Crystal  Symmetry  System  Functional  Remark  Result
CCr₂PtW  P4/mmm  -  TM  -  net magnetization 0.00 μ_B/atom
L12 Ni₃Pt  -  -1% biaxial strain in the (111) plane  MEAM (force field)  -  V/N 11.8 Å3/atom
BrCdClFK  P1  -  AM05  doubtful: it includes the strain energy of another functional's geometry  total energy with respect to the Pm configuration with 57% unlike-atom pairs -0.278 meV/atom
InLi₃  I4/mmm  -  DFT-HSE06  -  V/N 18.3 Å3/atom